DFT results

At the rev-vdW-DF2//r2SCAN+rVV10 level, HCl adsorbed on AlN(0001), with OH on three in four of the top Al atoms and H2O on the rest (coverage 1.00 per nm², reacted: split into Cl (unbound) and H (on O), 1 Cl-H bond opened) (remark: not checked against measurements; the slab has an unscreened polarization field; the surface is metastable, as it has a lower form; other products may be lower) shows a reactive adsorption energy from the gas (negative if exothermic) of -0.90 eV. According to HSE06-D3//r2SCAN+rVV10, AlEt3 adsorbed on bare Cu2O(111) (coverage 0.81 per nm², reacted: split into AlC4H10 (on Cu and O) and C2H5O (with O from the surface, unbound), 1 Al-C bond opened) (remark: not checked against measurements; counts from the monomer, though the vapour can be largely dimers; the surface is metastable, as it has a lower form; other products may be lower) has a reactive adsorption energy from the gas (negative if exothermic) of -4.71 eV. According to r2SCAN+rVV10, hexafluoroacetylacetone (enol) adsorbed on hydroxylated monoclinic HfO2(-111), with 2.3 terminal OH and 2.3 bridging OH per nm² (coverage 0.76 per nm², reacted: split into C5HO2F6 (on Hf) and H (on O), 1 O-H bond opened) (remark: not checked against measurements; other products may be lower) has a reactive adsorption energy from the gas (negative if exothermic) of -2.26 eV. At the vdW-DF2 level, GaEt3 adsorbed on bare RuAl(110) (coverage 1.00 per nm², reacted: split into GaC2H5 (on Al and Ru) and 2 × C2H5 (on Ru), 2 Ga-C bonds opened) (remark: the same calculation in r2SCAN+rVV10 missed its lab check; other products may be lower) shows a reactive adsorption energy from the gas (negative if exothermic) of -1.71 eV. At the r2SCAN+rVV10 level, HF adsorbed on fluorinated wurtzite ZnO(10-10), with 11.9 F per nm² (coverage 0.75 per nm², reacted: split into F (on Zn) and H (on O), 1 F-H bond opened) (remark: not checked against measurements; the surface is metastable, as it has a lower form; other products may be lower) shows a reactive adsorption energy from the gas (negative if exothermic) of -1.30 eV. At the r2SCAN+rVV10 level, Mo(C6H6)2 adsorbed on the bare (110) facet of Mo (coverage 0.89 per nm², reacted: split into MoC12H11 (on Mo) and H (on Mo), 3 Mo-C and 2 C-H bonds opened and 1 Mo-H bond formed) (remark: this method missed its lab check; other products may be lower) shows a reactive adsorption energy from the gas (negative if exothermic) of -4.26 eV. According to r2SCAN+rVV10, benzaldehyde adsorbed on amorphous SiO2 with 4.1 Si-CH3 per nm² (coverage 0.69 per nm², reacted: C8H9O (with CH3 from the surface, on Si)) (remark: not checked against measurements; one small patch, and a learned potential made the glass; other products may be lower) has a reactive adsorption energy from the gas (negative if exothermic) of -1.89 eV. At the RPBE-D3//r2SCAN+rVV10 level, SiH3(NMe2) adsorbed on chlorinated rutile TiO2(110), with 2.6 terminal Cl and 2.6 bridging Cl per nm² (coverage 0.87 per nm², reacted: split into SiC2H8N (on O) and H (on O), 1 Si-H bond opened) (remark: not checked against measurements; electrons probably enter the slab's conduction band, so it's sensitive to the cell and method; depends on the slab's thickness; other products may be lower) shows a reactive adsorption energy from the gas (negative if exothermic) of -1.53 eV.